Computed values

MgGdPd4In2 (space group No. 166) | r2SCAN meta-GGA | formation energy: -0.74 eV per atom
SrCu2O3 (space group No. 65) | BEEF-vdW | formation energy: -1.39 eV per atom
Na2PbI4 (space group No. 74), Imma ordering, 62% unlike pairs | GGA-PBEsol | formation energy: -1.11 eV per atom
Ba2Li2HfS5 (space group C2/m) | PET-MAD-S 1.6 (machine-learned potential) | formation energy: -2.05 eV per atom
C10H8Br2Cl2N2Pt (space group No. 2) | rev-vdW-DF2 (remark: doubtful: it includes the strain energy of another functional's geometry) | formation energy: -0.11 eV per atom
ScInSi2 (space group P-3m1) | r2SCAN meta-GGA | formation energy: -0.20 eV per atom
HfTiS3Se (space group Cm) | r2SCAN+rVV10 (remark: doubtful: it includes the strain energy of another functional's geometry) | formation energy: -1.65 eV per atom
Pu2Pt2In (space group No. 127) | r2SCAN meta-GGA (remark: not the ground state) | formation energy: -1.00 eV per atom